With PBEsol on HSE06 geometries, we obtain for the V_O-Mg_In associate in bixbyite indium oxide (space group Ia-3) (charge +2, spin 1/2, on the In site with 6 O at a mean 2.19 Å, about C1 symmetry, nucleus: In with 6 O at 2.12 to 2.36 Å, 4.62 Å from the atom with the most spin) (remark: the isotropic part lacks core polarization) an isotropic ¹¹⁵In hyperfine coupling a of -95.4 MHz and an axial ¹¹⁵In hyperfine coupling b (A∥ = a + 2b) of 4.32 MHz. Calculations on a vacancy of In next to interstitial H in InGaZnO4 (space group P2/m) (Ga and Zn ordered in rows, charge -1, spin 1/2, on the In site with 6 O at a mean 2.19 Å, about Cs symmetry, nucleus: In with 6 O at 2.10 to 2.27 Å, 2.23 Å from the atom with the most spin, mean of 2 alike) with r2SCAN on HSE06 geometries (remark: the isotropic part lacks core polarization) yield an isotropic ¹¹⁵In hyperfine coupling a of -79.2 MHz and an axial ¹¹⁵In hyperfine coupling b (A∥ = a + 2b) of -2.38 MHz. With r2SCAN on HSE06 geometries, we obtain for In on Hf's site next to a vacancy of O in monoclinic HfO2 (space group P21/c) (charge +2, spin 1/2, on the O site with 3 Hf at a mean 2.08 Å, about C1 symmetry, nucleus: In with 6 O at 2.09 to 2.22 Å, part of the defect, 2.2 Å from the atom with the most spin) (remark: the isotropic part lacks core polarization) an isotropic ¹¹⁵In hyperfine coupling a of -129 MHz and an axial ¹¹⁵In hyperfine coupling b (A∥ = a + 2b) of 1.95 MHz. With r2SCAN on HSE06 geometries, we obtain for the V_P-V_In associate in cubic indium phosphide (space group F-43m) (charge +1, spin 1/2, about Cs symmetry, nucleus: In with 4 P at 2.54 to 2.57 Å, 2.56 Å from the atom with the most spin) (remark: the isotropic part lacks core polarization; in a test radical the isotropic part was over 25% off the all-electron value) an isotropic ¹¹⁵In hyperfine coupling a of -87.8 MHz and an axial ¹¹⁵In hyperfine coupling b (A∥ = a + 2b) of -1.98 MHz.